DFT results

crystal	symmetry	case	functional	remark	result
VO(PO4) (vanadium oxyphosphate)	C2/m	-	r²SCAN+rVV10	-	exfoliation energy 21.9 meV/Å²; exfoliation energy 60 meV/atom; exfoliation energy without relaxing the layer 28.1 meV/Å²; layer ionisation energy 8.05 eV
wurtzite AlN	P63mc	B on Al's site next to a vacancy of Al	DFT-HSE06	B_Al–v_Al can rearrange into a lower defect; shallow levels aren't counted	lowest stable charge -3 e
(100) BaSr2GaO4F surface	I4/mcm	outermost layer Sr, subsurface 2 O, from the bulk band edges	DFT-HSE06	-	ionization energy 5.20 eV
Ta2O5 (tantalum(V) oxide)	Cm	interstitial O	r²SCAN with HSE06 band edges	further charges may be stable	transition level above valence band (+3/+2) 0.67 eV; transition level below conduction band (+3/+2) 3.97 eV; transition level above valence band (+2/-2) 1.37 eV; transition level below conduction band (+2/-2) 3.27 eV
(100) Sc2MgTi surface	P4/mmm	outermost layer MgTi, subsurface 2 Sc	DFT-r2SCAN	-	work function 3.40 eV
Ni3S2 (nickel subsulphide)	R32	(01-12) surface, outermost layer a half-occupied layer of S, subsurface Ni	DFT-r2SCAN	-	surface energy 1.08 J/m²
La3Fe2O10	C2/m	-	DFT-r2SCAN	-	volume 12.8 Å³ per atom
monoclinic zirconium oxide	P2_1/c	complex formed by an interstitial H atom and an interstitial H atom	PBE0	-	transition level above valence band (+2/0) 3.89 eV; transition level above valence band (0/-2) 4.86 eV
MgGeS3	P2_1/c	-	r²SCAN+rVV10	-	energy above hull 83 meV/atom; cohesive energy 3.88 eV/atom; density 2.64 g/cm³
B33 HfPt	Cmcm	(010) surface, ending in Hf over Pt	DFT-r2SCAN	-	outer atoms move out from slab middle (Hf) -0.13 Å
(110) low-barium disilicate surface	-	outermost layer O, subsurface O and SiO	DFT-r2SCAN	-	outer atoms move out from slab middle (O) -0.32 Å
(101) cristobalite-like germanium diselenide surface	I-42d	outermost layer a half-occupied layer of Se, subsurface Se and Ge, from the bulk band edges	DFT-HSE06	-	ionization energy 6.29 eV